{"formula": "CaAgTeBr", "sg": "R-3m", "xc": "r²SCAN+D3(BJ)", "mean electron mass [m_e]": 0.29}
{"formula": "Ca2Co3Zn", "sg": "R-3m", "xc": "SevenNet-0 (machine-learned potential)", "lowest optical phonon at the zone centre (negative if imaginary) [cm⁻¹]": 32.59}
{"formula": "PdFeCo6", "sg": "Cmmm", "xc": "HSE03", "net moment [μB/atom]": 1.96}
{"formula": "Ca2TaHfO6", "sg": "R3", "xc": "GGA-PBEsol", "density of states within about 0.2 eV of the Fermi level [states/eV per atom]": 0.302}